Formula; Case; Method; Remark; Minimum O–Zr bond length [Å]; Maximum O–Zr bond length [Å]; O–Si bond length to the adsorbate [Å]
hydroxylated monoclinic ZrO2(001), with 7.5 bridging OH per nm²; "surface O atom (bonded to 2 Zr, and to Si of the adsorbate; level with the adsorbate-free surface's top heavy atom) beside the adsorbed product of the step O-H* + SiMe3(NMe2) → O-SiMe3* + HNMe2, coverage 0.93 per nm²"; r²SCAN+rVV10; the product may have lower forms; 2.16; 2.21; 1.66